DFT results

## Sr4Sn2Bi5 (space group P2/m)
r2SCAN+rVV10 results
DOS at the Fermi level (SOC included): 0.35 per eV per atom

## Sc5Ir4Pd (space group P4/mmm)
DFT-r2SCAN results
DOS at the Fermi level (SOC included): 0.29 per eV per atom

## HfTiRh4Zn2 (space group P4/mmm)
DFT-r2SCAN results
DOS at the Fermi level (SOC included): 0.13 per eV per atom
cohesive energy including spin-orbit coupling: 5.20 eV atom⁻¹

## WPt8Zn2 (space group C2/m)
DFT-r2SCAN results
DOS at the Fermi level (SOC included): 0.60 per eV per atom
cohesive energy including spin-orbit coupling: 5.02 eV atom⁻¹

## ordered Ta0.5Nb0.5Mo7 (space group Cmmm)
DFT-r2SCAN results
DOS at the Fermi level (SOC included): 0.48 per eV per atom

## BiCr2GeO8 (space group Cmmm)
r2SCAN+U results
DOS at the Fermi level (SOC included): 0.24 per eV per atom

## Cu4Ag3Au2 (space group C2/m)
DFT-r2SCAN results
DOS at the Fermi level (SOC included): 0.27 per eV per atom

## LiPt (space group P-6m2)
DFT-r2SCAN results
DOS at the Fermi level (SOC included): 0.28 per eV per atom
cohesive energy including spin-orbit coupling: 3.98 eV atom⁻¹